{"compound": "Ir2NiCu2Al3", "space_group": "Cmm2", "method": "HSE", "near-Fermi-level density of states (DOS, window half-width ≈ 0.4 eV) [states/eV per atom]": 0.345}
{"compound": "Y4CoIrPd", "space_group": "P2/m", "method": "r²SCAN", "near-Fermi-level density of states (DOS, window half-width ≈ 0.4 eV) [states/eV per atom]": 0.526, "alloy formation enthalpy from the R-3m parent compounds Y4Ir2Pd and Y4Co2Pd [meV atom⁻¹]": 2.900}
{"compound": "CoPtNi6", "space_group": "P-6m2", "system": "neutral Pt-on-Ni antisite (site 2 of 2), 24-atom cell", "method": "HSE", "remark": "doubtful: the cells may be in different spin or electronic states, so their differences needn't come from the stated change", "near-Fermi-level density of states (DOS, window half-width ≈ 0.4 eV) [states/eV per atom]": 0.308, "spin polarization P close to the Fermi level [%]": -29.63, "net magnetic moment of the simulation cell (spin only) [μ_B]": 22.5, "maximum spin magnetic moment on a single atom [μ_B]": 2.315}
{"compound": "TiWGe2Si2", "space_group": "F222", "method": "LAK", "near-Fermi-level density of states (DOS, window half-width ≈ 0.4 eV) [states/eV per atom]": 0.297}
{"compound": "RuIr2Co", "space_group": "I-4m2", "method": "mBEEF", "near-Fermi-level density of states (DOS, window half-width ≈ 0.4 eV) [states/eV per atom]": 1.156}
{"compound": "HfZr4TiN6", "space_group": "P4mm", "system": "Se dopant on a N site (SeN) (site 6 of 6), sublattice concentration 1/24", "method": "N12", "near-Fermi-level density of states (DOS, window half-width ≈ 0.4 eV) [states/eV per atom]": 0.382}
{"compound": "L21 TiCu2Al", "system": "Au dopant on an Al site (AuAl), sublattice concentration 1/8", "method": "GGA-PBEsol", "near-Fermi-level density of states (DOS, window half-width ≈ 0.4 eV) [states/eV per atom]": 0.396}
{"compound": "Sc6RuSe2", "space_group": "P-62m", "method": "MS-B86bl", "near-Fermi-level density of states (DOS, window half-width ≈ 0.4 eV) [states/eV per atom]": 0.935}
{"compound": "Sn2GeSi2", "space_group": "C2/m", "system": "As substituting for Ge, 1 in 6", "method": "GGA-PBEsol", "near-Fermi-level density of states (DOS, window half-width ≈ 0.4 eV) [states/eV per atom]": 0.292}
{"compound": "WPd5Cu4", "space_group": "P4/mmm", "method": "GGA-PBEsol", "near-Fermi-level density of states (DOS, window half-width ≈ 0.4 eV) [states/eV per atom]": 0.772}
{"compound": "CoZnSb", "space_group": "F-43m", "system": "Sn dopant on a Sb site (SnSb), sublattice concentration 1/8", "method": "rMS-RPBEl", "near-Fermi-level density of states (DOS, window half-width ≈ 0.4 eV) [states/eV per atom]": 0.717}
{"compound": "AuCu6Sn5", "space_group": "P-6m2", "system": "neutral Cu vacancy (VCu) (site 3 of 3), simulation box of 36 atoms", "method": "r²SCAN", "near-Fermi-level density of states (DOS, window half-width ≈ 0.4 eV) [states/eV per atom]": 0.350}
{"compound": "Zr4NiPd3Bi4", "space_group": "Fmm2", "method": "rev-vdW-DF2", "near-Fermi-level density of states (DOS, window half-width ≈ 0.4 eV) [states/eV per atom]": 0.765}
{"compound": "VMoPt12Pd2", "space_group": "I4/mmm", "method": "GGA-PBEsol", "near-Fermi-level density of states (DOS, window half-width ≈ 0.4 eV) [states/eV per atom]": 1.061, "G_Hill [GPa]": 104.8, "Young's modulus (Voigt–Reuss–Hill average) [GPa]": 279.3, "ω_max(Γ) of the simulation cell [cm^-1]": 206.7, "alloy formation enthalpy from the P4/mmm parent compounds VPt6Pd and MoPt6Pd [meV atom⁻¹]": -0.717, "ν (Hill average)": 0.333}
{"compound": "MgSc2Hf", "space_group": "R-3m", "system": "neutral antisite Sc on the Hf sublattice (ScHf), simulation box of 36 atoms", "method": "HSE", "near-Fermi-level density of states (DOS, window half-width ≈ 0.4 eV) [states/eV per atom]": 0.835}
{"compound": "Ti2Ni", "space_group": "Fd-3m", "system": "Lu dopant on a Ti site (LuTi) (14-fold site), sublattice concentration 1/16", "method": "GGA-PBEsol", "near-Fermi-level density of states (DOS, window half-width ≈ 0.4 eV) [states/eV per atom]": 1.458}
{"compound": "L12 AuCu3", "space_group": "Pm-3m", "system": "Ga dopant on an Au site (GaAu), sublattice concentration 1/8", "method": "HSE03", "near-Fermi-level density of states (DOS, window half-width ≈ 0.4 eV) [states/eV per atom]": 0.247}
{"compound": "TaNb14Rh", "space_group": "P4/mmm", "system": "neutral Nb vacancy (VNb) (site 4 of 5), simulation box of 32 atoms", "method": "r²SCAN", "near-Fermi-level density of states (DOS, window half-width ≈ 0.4 eV) [states/eV per atom]": 1.004}
{"compound": "Hf2CuGa", "space_group": "Fm-3m", "system": "Co dopant on a Cu site (CoCu), dopant: Co, 25%", "method": "r²SCAN", "remark": "doubtful: the run may have ended in a false, metastable or unconverged electronic or spin state", "near-Fermi-level density of states (DOS, window half-width ≈ 0.4 eV) [states/eV per atom]": 0.566}
{"compound": "Fe2P-type Pt2Ge", "method": "LDA", "near-Fermi-level density of states (DOS, window half-width ≈ 0.4 eV) [states/eV per atom]": 0.236}
{"compound": "Mo2AlN", "space_group": "P63/mmc", "system": "P dopant on a N site (PN), dopant: P, 25%", "method": "BLYP", "near-Fermi-level density of states (DOS, window half-width ≈ 0.4 eV) [states/eV per atom]": 0.653}
{"compound": "SrLaPd2As2", "space_group": "P-3m1", "system": "K substituting for Sr, 1 in 4", "method": "TM", "remark": "doubtful", "near-Fermi-level density of states (DOS, window half-width ≈ 0.4 eV) [states/eV per atom]": 0.358}
{"compound": "USb2", "space_group": "P4/nmm", "system": "neutral Sb interstitial, 24-atom cell", "method": "GGA-PBEsol", "near-Fermi-level density of states (DOS, window half-width ≈ 0.4 eV) [states/eV per atom]": 2.101, "spin polarization P close to the Fermi level [%]": -0.40, "net magnetic moment of the simulation cell (spin only) [μ_B]": 0.555, "maximum spin magnetic moment on a single atom [μ_B]": 1.874}
{"compound": "Rh14CuAl", "space_group": "P4/mmm", "system": "neutral Rh vacancy (site 2 of 5), 32-atom cell", "method": "HSE", "near-Fermi-level density of states (DOS, window half-width ≈ 0.4 eV) [states/eV per atom]": 0.847}
{"compound": "W3Mo5", "space_group": "P4mm", "method": "HSE12", "near-Fermi-level density of states (DOS, window half-width ≈ 0.4 eV) [states/eV per atom]": 0.353}
{"compound": "Sc3C2", "space_group": "P-3m1", "method": "HSE", "near-Fermi-level density of states (DOS, window half-width ≈ 0.4 eV) [states/eV per atom]": 0.239}
{"compound": "Hf2NiSi2", "space_group": "P4/mbm", "system": "neutral Ni vacancy (VNi), simulation box of 30 atoms", "method": "r²SCAN", "near-Fermi-level density of states (DOS, window half-width ≈ 0.4 eV) [states/eV per atom]": 0.367}
{"compound": "Hf4Zn5GaAl6", "space_group": "Cm", "system": "far configuration", "method": "HSE", "remark": "doubtful: the average over energy may be far from the value at the Fermi level itself, and can even change the other way", "near-Fermi-level density of states (DOS, window half-width ≈ 0.4 eV) [states/eV per atom]": 0.229}
{"compound": "PdCu4", "space_group": "C2/m", "system": "Ni dopant on a Pd site (NiPd), sublattice concentration 1/6", "method": "vdW-DF3-opt1", "near-Fermi-level density of states (DOS, window half-width ≈ 0.4 eV) [states/eV per atom]": 0.352}
{"compound": "YRhInGa4", "space_group": "P4/mmm", "method": "HSE", "near-Fermi-level density of states (DOS, window half-width ≈ 0.4 eV) [states/eV per atom]": 0.240}
{"compound": "Ca2La4As3N2", "space_group": "I4/mmm", "system": "neutral O interstitial (O_i), simulation box of 33 atoms", "method": "HSE12", "near-Fermi-level density of states (DOS, window half-width ≈ 0.4 eV) [states/eV per atom]": 0.117}
{"compound": "pyrochlore La2Ir2O7", "method": "SCAN+rVV10", "near-Fermi-level density of states (DOS, window half-width ≈ 0.4 eV) [states/eV per atom]": 0.394}